amorphous TiO2 with 4.1 OH per nm², tetrakis(dimethylamido)hafnium adsorbed on a full inhibitor layer of aniline (bound by aniline + OH* → C6H6N* + H2O; 2.7 per nm²), less one molecule per cell,, 1.46 nm² cell, gas at 10 Pa
functional: transition-state theory on optB88-vdW//r²SCAN+rVV10
remark: not checked against measurements; one patch of a glass that a learned potential made; with estimated vibrations
log10 of the equilibrium fractional coverage by the intact molecule at 250 °C, ignoring reactions: 0.0